DFT results

Calculations on substitutional selenium on the iodine site in tetragonal CsKHI (P4mm, no. 99) (1 in 8) with optB88-vdW yield a total spin magnetic moment of the cell of 1 Bohr magnetons and a largest atomic spin magnetic moment of 0.304 Bohr magnetons.